DFT results

According to r2SCAN-D4//PBE0-D3(BJ), the gas-phase reaction CH2CCHCCH → CHCCHCCH + H (remark: not checked against measurements) has a ΔHr(T = 298 K) of 339.3 kJ/mol.
At the ωB97M-V//PBE0-D3(BJ) level, the gas-phase reaction Rh(acac)3 + H2O → Rh(OH)(acac)2 + Hacac (acac: acetylacetonato) (remark: not checked against measurements) shows a 298 K reaction enthalpy of 164.0 kJ/mol, a reaction Gibbs free energy at 298 K and 1 bar of 141 kJ/mol, a reaction Gibbs free energy at 500 K and 1 bar of 124 kJ/mol and a reaction Gibbs free energy at 700 K and 1 bar of 106 kJ/mol.
At the PW6B95-D3(BJ)//ωB97X-D3(BJ) level, the gas-phase ligand exchange Ru(CH3)Cp(CO)2 + AlH3 → RuH(CH3)(CO)2 + AlH2Cp (remark: not checked against measurements) shows a ΔHr(T = 298 K) of 135.2 kJ/mol.
At the ωB97M-V//ωB97X-D3(BJ) level, the gas-phase ligand-exchange reaction CuCl + SiH2I2 → CuI + SiH2ClI (remark: not checked against measurements) shows a ΔHr(T = 298 K) of -56.5 kJ/mol, a Gibbs free energy of reaction at 100 °C and 1 bar of -58.9 kJ/mol, a Gibbs free energy of reaction at 200 °C and 1 bar of -59.6 kJ/mol, a Gibbs free energy of reaction at 300 °C and 1 bar of -60.4 kJ/mol and a Gibbs free energy of reaction at 400 °C and 1 bar of -61.2 kJ/mol.
According to ωB97M(2)//PBE0-D3(BJ), the gas-phase reaction AsH2(SiMe3) → AsH + SiHMe3 (remark: not checked against measurements) has a 298 K reaction enthalpy of 188.2 kJ/mol.
At the ωB97M(2)//PBE0-D3(BJ) level, the gas-phase reaction GaH2Me → GaH + CH4 (remark: not checked against measurements) shows a 298 K reaction enthalpy of 48.2 kJ/mol.
According to ωB97M-V//PBE0-D3(BJ), the gas-phase reaction Mo(NtBu)2(NMe2)2 + H2O → Mo(NtBu)2(NMe2)(OH) + HNMe2 (remark: not checked against measurements) has a 298 K reaction enthalpy of -18.5 kJ/mol, a reaction Gibbs free energy at 298 K and 1 bar of -26 kJ/mol, a reaction Gibbs free energy at 500 K and 1 bar of -33 kJ/mol and a reaction Gibbs free energy at 700 K and 1 bar of -40 kJ/mol.
According to CCSD(T)//PBE0-D3(BJ), the gas-phase reaction Pb(NEtMe)2 → PbH(NEtMe) + MeN=CHMe (remark: not checked against measurements) has a 298 K reaction enthalpy of 88.5 kJ/mol.
According to ωB97M-V//ωB97X-D3(BJ), the bimolecular gas-phase abstraction step O + SiH3N(CH3)2 → SiH2N(CH3)2 + OH has a ΔHr(T = 298 K) of -55.0 kJ/mol, a Gibbs free energy of reaction at 100 °C and 1 bar of -63.6 kJ/mol, a Gibbs free energy of reaction at 200 °C and 1 bar of -66.2 kJ/mol, a Gibbs free energy of reaction at 300 °C and 1 bar of -68.8 kJ/mol and a Gibbs free energy of reaction at 400 °C and 1 bar of -71.4 kJ/mol.
At the r2SCAN-D4//PBE0-D3(BJ) level, the gas-phase reaction Ti(CH3CH(CH3)O)4 → TiH(CH3CH(CH3)O)3 + CH3C(CH3)O (remark: not checked against measurements) shows a ΔHr(T = 298 K) of 206.2 kJ/mol.
According to optB88-vdW//PBE0-D3(BJ), the gas-phase reaction CF2O → CFO + F has a ΔHr(T = 298 K) of 510.9 kJ/mol.
At the r2SCAN-D4//ωB97X-D3(BJ) level, Co(CO)2(NO) + HCl → CoHCl(CO)2(NO) (gas phase, oxidative addition) (remark: the same calculation in ωB97M-V missed its lab check on transition metals' reaction enthalpies; spin-contaminated; the path may end in a higher isomer of the product) shows a ΔHr(T = 298 K) of -38.5 kJ/mol.